Relaxed structures from a DFT study of Mg on Si's site next to interstitial Li in SiO2 (P3221)

They can include metastable forms and reference structures, such as a clean host or a free molecule. Learned potentials proposed many of the starting structures, and made any amorphous part.

A periodic cell (LiMgO96Si47, charge +1, net moment 2 μB), relaxed in r2SCAN:
145
Lattice="-12.2978 4.2601 0 -2.4596 -12.7802 0 7.3787 4.2601 10.8319" pbc="T T T"
Si -6.069 -10.511 0.002
Si -13.453 -6.233 0.041
Si -11.011 -2.019 0.006
Si -1.112 -2.013 0.032
O -4.611 -10.26 0.649
O -7.052 -6.029 0.604
O -2.157 -5.917 0.566
O -7.064 2.499 0.617
O -11.99 -5.98 0.671
O -9.557 -1.799 0.658
O -4.619 -1.747 0.651
O -11.946 2.423 0.666
O -7.083 -2.525 1.111
O -9.491 1.647 1.146
O -2.151 -10.97 1.227
O -9.513 -6.735 1.161
O -4.587 -6.725 1.175
O -12.028 -2.503 1.173
O -2.152 -2.499 1.17
O -4.606 1.772 1.168
Si -1.197 -6.46 1.738
Si -3.627 -10.759 1.827
Si -10.976 -6.538 1.803
Si -6.068 -6.512 1.792
Si -8.527 -2.303 1.797
Si -3.616 -2.264 1.806
Si -10.937 1.891 1.809
Si -6.077 1.998 1.792
O -1.873 -7.84 2.283
O -11.488 -7.957 2.362
O -6.572 -7.912 2.418
O -9.035 -3.694 2.447
O -4.143 -3.646 2.447
O -11.508 0.518 2.439
O -6.591 0.61 2.431
O -1.675 0.637 2.479
O -6.019 3.125 2.949
O -3.623 -9.638 3.011
O -10.904 -5.471 3.029
O -6.022 -5.4 2.967
O -1.137 -5.434 2.978
O 1.463 -1.275 2.985
O -8.434 -1.191 2.965
O -3.533 -1.16 2.991
Si -2.803 -8.351 3.494
Si -7.522 -8.524 3.578
Si -9.956 -4.301 3.628
Si -0.156 -4.318 3.61
Si -5.105 -4.237 3.606
Si -7.522 -0.019 3.594
Si -2.619 0 3.621
Si -9.934 4.208 3.553
O -8.431 -7.353 4.214
O -3.749 -7.275 4.213
O -10.907 -3.155 4.248
O -1.092 -3.163 4.247
O -6.051 -3.087 4.217
O 1.392 1.008 4.226
O -8.483 1.105 4.231
O -3.529 1.124 4.311
O -1.664 -8.667 4.63
O -8.95 3.634 4.712
O -9.026 -4.89 4.818
O 0.757 -4.927 4.79
O -4.186 -4.803 4.818
O -6.585 -0.596 4.779
O -1.627 -0.636 4.768
O -4.156 3.633 4.757
Si -8.439 -6.269 5.404
Si 1.301 -6.308 5.422
Si -3.662 -6.191 5.438
Si -1.211 -2.076 5.416
Si -6.087 -1.991 5.408
Li 0.12 0.22 5.395
Si -8.522 2.238 5.38
Si -3.632 2.277 5.446
Mg 1.458 2.483 5.399
O -6.983 -6.014 6.033
O -2.16 -6.022 5.997
O -4.621 -1.786 6.05
O -9.553 -1.788 6.084
O 0.245 -1.704 6.053
O -7.084 2.453 6.065
O -2.201 2.583 6.108
O 3.183 2.784 6.197
O 2.717 -2.484 6.518
O 0.283 -6.823 6.567
O -2.198 -2.55 6.584
O -7.077 -2.493 6.581
O 0.196 1.716 6.576
O -4.626 1.759 6.605
O -6.891 5.916 6.629
O -4.572 -6.718 6.659
Si -1.182 -6.545 7.182
Si -8.529 -2.265 7.236
Si -3.661 -2.3 7.241
Si 1.286 -2.25 7.201
Si -6.085 1.987 7.241
Si -6.055 -6.516 7.263
Si -1.207 2.015 7.262
Si 4.006 1.953 7.349
O -1.719 -7.943 7.795
O 0.736 -3.623 7.825
O -1.798 0.618 7.833
O 3.277 0.606 7.817
O -9.02 -3.662 7.888
O -4.185 -3.68 7.882
O -6.592 0.603 7.891
O -4.134 4.871 7.866
O -1.101 -5.427 8.348
O 1.355 -1.099 8.33
O -6.059 -5.409 8.44
O 3.824 -5.411 8.405
O -3.584 -1.195 8.413
O -6.033 3.129 8.387
O -1.127 3.097 8.463
O 4.002 3.01 8.56
Si -0.174 -4.276 8.999
Si -7.541 -0.001 9.047
Si -2.662 -0.025 9.031
Si 2.297 0.032 8.986
Si -5.076 4.256 9.029
Si -0.164 4.261 9.017
Si 2.412 -8.506 9.112
Si -5.11 -4.266 9.075
O 1.399 1.213 9.602
O -1.074 5.446 9.613
O 1.408 -7.401 9.697
O -6.025 -3.103 9.716
O -1.103 -3.138 9.66
O 3.812 -3.102 9.66
O -3.601 1.102 9.697
O -6.006 5.42 9.664
O 0.788 -4.894 10.142
O -4.179 -4.882 10.241
O -6.618 -0.599 10.229
O -1.666 -0.622 10.157
O 3.198 -0.593 10.164
O -4.15 3.627 10.195
O 0.797 3.687 10.187
O 5.818 3.688 10.276
Si -1.145 -2 10.81
Si 3.748 -1.963 10.801
Si 1.308 2.288 10.811
Si -1.149 6.508 10.825

A periodic cell (LiMgO96Si47, charge -1), relaxed in r2SCAN:
145
Lattice="-12.2978 4.2601 0 -2.4596 -12.7802 0 7.3787 4.2601 10.8319" pbc="T T T"
Si -6.053 -10.515 0.036
Si -13.379 -6.281 0.013
Si -8.612 -6.095 0.011
Si -6.086 -2.011 0.001
Si -1.154 -2.005 0.013
O -4.522 -10.431 0.6
O -11.932 -5.967 0.636
O -2.167 -6.049 0.617
O -7.082 -5.934 0.58
O -7.047 2.42 0.637
O -4.629 -1.77 0.653
O -9.565 -1.732 0.659
O -11.988 2.46 0.653
O -4.651 -6.734 1.149
O -12.012 -2.52 1.134
O -9.514 1.699 1.132
O -2.059 -11.06 1.189
O -7.101 -2.496 1.166
O -2.164 -2.516 1.167
O -4.555 1.751 1.244
O -9.459 -6.529 1.348
Si -3.547 -10.873 1.789
Si -6.135 -6.477 1.757
Si -1.162 -6.53 1.796
Si -3.622 -2.266 1.812
Si -8.558 -2.249 1.813
Si -10.953 1.975 1.801
Si -6.039 1.98 1.817
Si -10.969 -6.427 1.856
O -6.645 -7.859 2.414
O -1.7 -7.904 2.443
O -11.496 -7.84 2.425
O -9.104 -3.607 2.485
O -4.149 -3.646 2.452
O 0.807 -3.637 2.499
O -1.596 0.528 2.452
O -6.543 0.596 2.478
O -3.528 -9.738 2.936
O -6.048 -5.377 2.948
O -1.089 -5.388 2.932
O 1.444 -1.136 2.934
O -11.034 -5.333 3.048
O -8.455 -1.13 2.978
O -3.546 -1.148 2.976
O -6.023 3.124 2.966
Si -2.641 -8.563 3.585
Si -7.54 -8.506 3.588
Si -5.079 -4.277 3.615
Si -0.172 -4.256 3.63
Si -7.504 -0.002 3.626
Si -2.587 -0.016 3.608
Si -9.945 4.285 3.585
Si -10.034 -4.221 3.656
O -3.664 -7.467 4.178
O -1.134 -3.115 4.245
O -3.508 1.163 4.212
O -8.471 -7.38 4.271
O -10.951 -3.081 4.315
O -5.976 -3.13 4.313
O 1.392 1.127 4.265
O -8.428 1.159 4.256
O -4.131 -4.942 4.737
O -8.957 3.688 4.715
O -4.114 3.653 4.735
O -1.704 -9.162 4.755
O -9.069 -4.865 4.786
O 0.719 -4.877 4.822
O -6.584 -0.627 4.802
O -1.688 -0.616 4.8
Si -3.627 -6.348 5.351
Si -8.535 -6.249 5.419
Si -1.145 -2.001 5.424
Si -8.472 2.311 5.391
Si -3.577 2.277 5.381
Si 1.3 2.256 5.421
Si 1.237 -6.245 5.501
Si -6.046 -1.996 5.462
O -2.124 -6.229 5.881
O 0.344 -1.765 5.979
O -7 2.521 6.024
O -2.125 2.504 6.04
O -7.075 -6.005 6.06
O -9.574 -1.74 6.105
O -4.602 -1.743 6.124
O 2.759 2.522 6.06
O -4.618 -6.793 6.552
O -7.082 -2.469 6.618
O -2.13 -2.468 6.612
O 2.837 -2.376 6.575
O 0.306 1.733 6.585
O -4.569 1.771 6.558
O -7.074 6.032 6.585
O 0.271 -6.786 6.662
Si -1.267 -6.652 7.216
Si -6.059 -6.516 7.211
Si 1.323 -2.278 7.174
Si -8.55 -2.246 7.236
Si -6.02 2.024 7.203
Si -1.161 1.953 7.222
Si 3.762 2.017 7.221
Si -3.573 -2.236 7.288
O -1.754 -8.147 7.694
O 0.941 -3.668 7.795
O -1.704 0.561 7.825
O 3.246 -7.864 7.928
O -4.102 -3.64 7.87
O -6.551 0.643 7.867
O 3.24 0.634 7.851
O -4.135 4.89 7.866
O 1.345 -1.111 8.317
O -1.485 -5.671 8.402
O -5.972 -5.398 8.37
O 3.815 -5.334 8.384
O -1.138 3.003 8.449
O -5.98 3.123 8.384
O 3.849 3.118 8.395
O -3.566 -1.113 8.452
Si -5.009 -4.282 9.032
Mg -0.45 -4.26 9.028
Li 2.178 -4.259 9.031
Si -7.448 0.003 9.032
Si 2.287 -0.008 8.988
Si -0.162 4.183 8.978
Si -5.071 4.287 9.034
Si 2.293 -8.514 9.071
Si -2.629 0.057 9.062
O -3.591 1.261 9.578
O -1.09 5.331 9.633
O 1.328 -7.422 9.725
O 3.813 -3.183 9.687
O -5.944 -3.133 9.683
O -1.44 -2.823 9.661
O 1.374 1.121 9.682
O -6.032 5.423 9.652
O 3.253 -0.651 10.123
O -4.117 -4.933 10.201
O -6.554 -0.645 10.189
O 0.792 3.624 10.165
O 5.714 3.646 10.218
O -4.168 3.706 10.241
O 0.939 -4.862 10.259
O -1.747 -0.351 10.351
Si 3.744 -2.003 10.829
Si -3.631 2.295 10.819
Si -1.114 6.452 10.795

A periodic cell (LiMgO96Si47, charge +1, net moment 2 μB), relaxed in HSEsol:
145
Lattice="-12.3311 4.2716 0 -2.4662 -12.8149 0 7.3987 4.2716 10.8366" pbc="T T T"
Si -6.09 -10.552 0.005
Si -13.494 -6.265 0.037
Si -11.049 -2.034 0.003
Si -1.121 -2.032 0.032
O -7.102 -6.055 0.633
O -2.189 -5.91 0.578
O -7.119 2.496 0.642
O -4.657 -10.288 0.686
O -12.053 -6.006 0.698
O -9.617 -1.802 0.683
O -4.67 -1.761 0.682
O -12.008 2.402 0.694
O -9.572 -6.743 1.148
O -12.092 -2.487 1.148
O -7.14 -2.525 1.088
O -2.194 -2.496 1.137
O -9.548 1.644 1.119
O -4.653 1.785 1.139
O -2.188 -10.999 1.192
O -4.62 -6.725 1.15
Si -1.211 -6.447 1.729
Si -3.64 -10.783 1.825
Si -11.019 -6.545 1.809
Si -6.084 -6.515 1.791
Si -8.563 -2.288 1.796
Si -3.634 -2.256 1.806
Si -10.971 1.898 1.812
Si -6.103 2.021 1.792
O -1.871 -7.821 2.287
O -11.518 -7.948 2.397
O -6.562 -7.906 2.44
O -9.06 -3.665 2.471
O -4.141 -3.626 2.474
O -11.523 0.539 2.474
O -6.601 0.651 2.463
O -1.671 0.666 2.503
O -6.008 -5.395 2.947
O -8.435 -1.166 2.94
O -6.005 3.165 2.918
O -3.589 -9.654 2.994
O -10.924 -5.459 3.009
O -1.125 -5.421 2.958
O 1.49 -1.266 2.958
O -3.516 -1.142 2.968
Si -2.8 -8.358 3.463
Si -7.51 -8.548 3.573
Si -9.975 -4.309 3.625
Si -5.097 -4.25 3.609
Si -0.142 -4.331 3.618
Si -7.527 -0.016 3.597
Si -2.608 -0.001 3.624
Si -9.963 4.219 3.56
O -8.413 -7.395 4.236
O -6.043 -3.124 4.246
O 1.392 0.984 4.241
O -3.722 -7.333 4.253
O -10.922 -3.189 4.281
O -1.069 -3.191 4.279
O -8.486 1.083 4.264
O -3.513 1.1 4.339
O -1.636 -8.694 4.606
O -1.617 -0.662 4.745
O -8.977 3.614 4.695
O -4.14 3.608 4.724
O 0.756 -4.978 4.777
O -9.053 -4.936 4.791
O -4.179 -4.851 4.794
O -6.59 -0.631 4.753
Si -8.467 -6.298 5.398
Si 1.292 -6.342 5.431
Si -3.675 -6.222 5.447
Si -1.22 -2.087 5.418
Si -6.112 -2.012 5.409
Li 0.115 0.21 5.401
Si -8.563 2.233 5.384
Si -3.641 2.267 5.448
Mg 1.429 2.439 5.404
O -2.189 -6.06 6.027
O -7.039 -6.026 6.062
O -9.617 -1.803 6.119
O -4.669 -1.803 6.082
O 0.215 -1.706 6.078
O -7.149 2.455 6.099
O -2.232 2.573 6.136
O 3.172 2.809 6.214
O 2.683 -2.486 6.494
O 0.254 -6.849 6.552
O -4.618 -6.725 6.641
O -7.134 -2.492 6.553
O -2.236 -2.541 6.56
O 0.174 1.702 6.568
O -4.676 1.78 6.573
O -6.958 5.941 6.589
Si -1.189 -6.557 7.194
Si -8.56 -2.253 7.242
Si -3.678 -2.294 7.247
Si 1.274 -2.239 7.202
Si -6.113 2.011 7.24
Si -6.084 -6.514 7.266
Si -1.208 2.016 7.262
Si 4.027 1.971 7.376
O -1.71 -7.946 7.821
O 3.274 0.65 7.835
O -4.177 -3.667 7.909
O -9.028 -3.635 7.924
O 0.734 -3.596 7.854
O -6.592 0.641 7.921
O -1.801 0.64 7.864
O -4.145 4.92 7.887
O -1.078 -5.424 8.331
O 1.374 -1.078 8.306
O -6.055 -5.397 8.421
O 3.861 -5.393 8.381
O -3.577 -1.182 8.4
O -1.103 3.115 8.44
O -6.033 3.167 8.36
O 4.046 3.045 8.549
Si -0.159 -4.29 9.007
Si -2.655 -0.031 9.04
Si 2.306 0.035 8.987
Si -5.079 4.272 9.028
Si -0.151 4.263 9.02
Si 2.449 -8.527 9.129
Si -5.103 -4.279 9.078
Si -7.538 0.004 9.05
O 1.418 1.193 9.636
O -1.053 5.435 9.635
O 1.445 -7.445 9.737
O -1.086 -3.183 9.705
O -6.01 -3.131 9.739
O 3.855 -3.13 9.693
O -3.588 1.074 9.736
O -6.007 5.417 9.683
O 0.809 -4.94 10.116
O -1.662 -0.664 10.138
O 3.215 -0.622 10.13
O -4.185 -4.931 10.224
O -6.623 -0.632 10.207
O -4.153 3.607 10.164
O 0.807 3.667 10.172
O 5.863 3.677 10.266
Si -1.158 -2.024 10.823
Si 3.758 -1.971 10.801
Si 1.298 2.281 10.821
Si -1.162 6.504 10.828

A periodic cell (LiMgO96Si47, net moment 1 μB), relaxed in HSEsol:
145
Lattice="-12.3311 4.2716 0 -2.4662 -12.8149 0 7.3987 4.2716 10.8366" pbc="T T T"
Si -6.083 -10.548 0.035
Li -14.642 -8.343 0.044
O -2.223 -6.024 0.609
O -4.68 -10.268 0.737
O -7.057 -6.022 0.656
O -11.686 -5.769 0.749
O -9.645 -1.789 0.695
O -4.687 -1.811 0.668
O -12.118 2.547 0.663
O -7.141 2.453 0.668
O -12.093 -2.582 1.12
O -7.158 -2.488 1.119
O -2.246 -2.521 1.143
O -9.642 1.799 1.08
O -4.668 1.779 1.149
O -2.273 -11.182 1.226
O -9.443 -6.878 1.171
O -4.629 -6.765 1.167
Si -1.217 -6.564 1.741
Si -6.07 -6.533 1.825
Si -3.69 -2.295 1.83
Si -8.583 -2.243 1.81
Si -11.055 2.027 1.787
Si -6.106 2.007 1.81
Si -3.659 -10.821 1.872
Si -10.813 -6.565 1.917
O -11.538 -7.894 2.402
O -1.726 -7.926 2.428
O 0.755 -3.608 2.438
O -6.61 -7.907 2.457
O -4.177 -3.666 2.5
O -9.042 -3.626 2.494
O -6.594 0.634 2.48
O -1.832 0.64 2.485
O -1.075 -5.425 2.885
O -8.484 -1.11 2.947
O 1.362 -1.081 2.891
O -6.029 3.157 2.935
O -3.57 -9.707 3.042
O -6.025 -5.425 2.993
O -3.605 -1.185 2.986
O -10.785 -5.477 3.082
Si -7.535 -8.557 3.603
Si -2.622 -8.551 3.611
Si -0.156 -4.308 3.576
Si -7.537 0.004 3.617
Si -2.685 -0.043 3.646
Si -10.033 4.311 3.556
Si -9.896 -4.263 3.69
Si -5.102 -4.292 3.662
O 1.417 1.193 4.222
O -8.46 -7.417 4.27
O -3.534 -7.399 4.253
O -10.871 -3.179 4.336
O -6.025 -3.159 4.328
O -1.075 -3.191 4.272
O -8.46 1.149 4.263
O -3.621 1.048 4.356
O 0.803 -4.955 4.693
O -1.694 -0.691 4.738
O -4.137 3.593 4.732
O -9.109 3.657 4.684
O -1.652 -9.144 4.759
O -8.942 -4.895 4.809
O -4.179 -4.935 4.81
O -6.612 -0.65 4.751
Si -8.518 -6.313 5.441
Si -3.633 -6.312 5.43
Si 1.323 -6.28 5.436
Si -1.169 -2.052 5.409
Si -3.672 2.228 5.444
Si -8.562 2.314 5.369
Si 1.302 2.283 5.404
Si -6.104 -2.002 5.45
O -7.116 2.673 5.969
O -7.079 -6.128 6.112
O -2.189 -6.044 6.077
O 0.271 -1.789 6.07
O -9.592 -1.72 6.129
O -4.652 -1.747 6.09
O -2.23 2.454 6.113
O 2.73 2.508 6.108
O -2.192 -2.533 6.55
O 2.759 -2.429 6.526
O 0.257 1.753 6.504
O -7.126 6.048 6.549
O -4.623 -6.878 6.566
O 0.279 -6.764 6.557
O -7.129 -2.437 6.608
O -4.717 1.809 6.587
Si -6.055 -6.628 7.247
Si -1.163 -6.519 7.218
Si -3.632 -2.284 7.216
Si 1.321 -2.235 7.21
Si -1.164 1.978 7.218
Si 3.773 2.021 7.232
Si -6.194 2.079 7.153
Si -8.561 -2.177 7.287
O -6.878 0.735 7.658
O -4.158 -3.668 7.82
O -1.67 -7.887 7.888
O 3.272 -7.849 7.92
O 0.843 -3.625 7.864
O -1.636 0.598 7.896
O 3.268 0.659 7.913
O -4.144 4.826 7.896
O -1.05 -5.38 8.346
O -5.935 -5.523 8.396
O -3.5 -1.187 8.392
O 1.391 -1.103 8.354
O -6.094 3.141 8.363
O -1.034 3.108 8.355
O 3.905 3.146 8.38
O 3.829 -5.353 8.452
Si 2.348 -8.525 9.037
Si -5.052 -4.308 9.002
Si -0.09 -4.274 9.002
Si -2.575 -0.042 9.036
Si 2.299 0.032 9.039
Si -7.631 0.19 8.993
Si -5.106 4.21 9.026
Si -0.133 4.259 9.017
O 3.661 -2.947 9.535
O 1.337 1.172 9.64
O -6.01 -3.29 9.719
O -1.007 -3.133 9.666
O -3.502 1.096 9.678
O -6.019 5.359 9.696
O -1.098 5.351 9.684
O 1.425 -7.441 9.759
O -4.034 -4.932 10.099
O -6.62 -0.126 10.132
O 0.811 -4.932 10.154
O -1.665 -0.674 10.209
O -4.201 3.563 10.182
O 5.792 3.62 10.165
O 0.803 3.654 10.177
O 3.175 -0.538 10.263
Si -1.082 -2.032 10.825
Si 3.713 -1.962 10.804
Mg -6.103 -1.739 10.805
Si -3.665 2.196 10.833
Si 6.173 2.191 10.835
Si 1.273 2.262 10.821
Si -1.163 6.509 10.798

A periodic cell (LiMgO96Si47, charge -1), relaxed in HSEsol:
145
Lattice="-12.3311 4.2716 0 -2.4662 -12.8149 0 7.3987 4.2716 10.8366" pbc="T T T"
Si -6.074 -10.56 0.03
Si -13.423 -6.309 0.007
Si -3.655 -6.296 -0.001
Si -8.644 -6.117 0.011
Si -6.113 -2.034 0.001
Si -1.168 -2.027 0.013
O -4.564 -10.468 0.624
O -2.207 -6.075 0.644
O -7.134 -5.952 0.61
O -11.999 -5.977 0.656
O -9.625 -1.753 0.681
O -4.68 -1.781 0.684
O -7.101 2.417 0.666
O -12.056 2.45 0.681
O -4.697 -6.743 1.127
O -12.08 -2.523 1.102
O -7.155 -2.501 1.136
O -2.209 -2.515 1.139
O -9.575 1.708 1.102
O -2.093 -11.087 1.157
O -4.597 1.771 1.217
O -9.52 -6.537 1.324
Si -3.56 -10.89 1.786
Si -6.16 -6.478 1.761
Si -1.172 -6.533 1.796
Si -3.643 -2.255 1.814
Si -8.59 -2.244 1.81
Si -10.991 1.993 1.802
Si -6.062 2.001 1.817
Si -11.014 -6.421 1.855
O -11.53 -7.819 2.449
O -6.654 -7.848 2.44
O -1.691 -7.889 2.477
O -9.118 -3.586 2.512
O -4.153 -3.619 2.486
O 0.826 -3.613 2.535
O -6.544 0.63 2.506
O -1.585 0.561 2.476
O -3.505 -9.741 2.907
O -6.04 -5.365 2.927
O -1.061 -5.376 2.902
O -8.451 -1.108 2.944
O 1.47 -1.111 2.902
O -6.019 3.158 2.941
O -11.049 -5.315 3.027
O -3.531 -1.123 2.95
Si -2.628 -8.587 3.588
Si -7.543 -8.529 3.588
Si -5.075 -4.29 3.622
Si -0.154 -4.267 3.634
Si -7.503 -0.006 3.623
Si -2.573 -0.014 3.607
Si -9.958 4.298 3.584
Si -10.045 -4.232 3.658
O -3.655 -7.519 4.205
O -3.491 1.144 4.235
O -8.467 -7.423 4.296
O -10.953 -3.112 4.347
O -1.118 -3.149 4.271
O -8.422 1.131 4.284
O 1.417 1.1 4.301
O -5.966 -3.173 4.358
O -1.695 -9.219 4.733
O -4.127 -4.993 4.709
O -4.118 3.63 4.709
O -8.967 3.662 4.678
O -9.084 -4.913 4.759
O 0.725 -4.923 4.805
O -6.587 -0.669 4.771
O -1.68 -0.649 4.774
Si -3.646 -6.385 5.353
Si -8.566 -6.281 5.419
Si -1.156 -2.021 5.426
Si 1.295 2.246 5.427
Si -8.501 2.302 5.387
Si -3.598 2.267 5.382
Si 1.231 -6.277 5.506
Si -6.07 -2.018 5.471
O -2.162 -6.257 5.911
O 0.314 -1.782 6.008
O -7.13 -6.026 6.091
O -9.634 -1.749 6.137
O -7.052 2.524 6.052
O -2.168 2.504 6.069
O 2.733 2.518 6.091
O -4.65 -1.753 6.164
O -4.667 -6.805 6.526
O 2.812 -2.374 6.543
O -4.619 1.777 6.53
O 0.241 -6.801 6.643
O -7.137 -2.459 6.602
O -2.169 -2.463 6.589
O 0.271 1.752 6.567
O -7.127 6.05 6.556
Si -1.279 -6.665 7.224
Si -6.085 -6.517 7.214
Si 1.322 -2.268 7.178
Si -8.586 -2.232 7.244
Si -6.047 2.043 7.204
Si -1.178 1.971 7.227
Si 3.767 2.035 7.223
Si -3.589 -2.231 7.295
O -1.757 -8.152 7.712
O 0.959 -3.643 7.828
O -1.703 0.587 7.848
O -4.094 -3.627 7.898
O -6.57 0.682 7.898
O 3.265 0.667 7.886
O -4.135 4.94 7.899
O 3.267 -7.847 7.963
O -5.962 -5.385 8.345
O 1.374 -1.084 8.291
O -1.463 -5.677 8.401
O 3.833 -5.318 8.364
O -3.548 -1.104 8.444
O -1.13 3.029 8.436
O -5.966 3.155 8.36
O 3.891 3.151 8.368
Si -5.001 -4.295 9.034
Mg -0.434 -4.272 9.031
Li 2.188 -4.269 9.034
Si -7.464 0.006 9.035
Si 2.314 -0.009 8.992
Si -0.15 4.188 8.981
Si -5.068 4.3 9.039
Si 2.32 -8.537 9.076
Si -2.622 0.058 9.067
O -3.584 1.248 9.594
O -5.927 -3.163 9.707
O 3.835 -3.215 9.719
O -1.413 -2.84 9.675
O 1.404 1.096 9.715
O -1.063 5.325 9.659
O -6.031 5.411 9.681
O 1.352 -7.476 9.758
O 3.272 -0.689 10.101
O 0.802 3.596 10.142
O -4.117 -4.978 10.18
O 0.957 -4.911 10.227
O -6.571 -0.68 10.16
O 5.744 3.624 10.196
O -4.17 3.69 10.225
O -1.748 -0.371 10.344
Si -3.652 2.287 10.819
Si -1.125 6.455 10.8
